Computed values

According to B2GP-PLYP-D3(BJ)//ωB97X-D3(BJ), electron-impact dissociative attachment of HfH3Cl gas forming HfH3 and Cl⁻ (remark: not checked against measurements) has a thermochemical threshold energy at 0 K of 2.13 eV.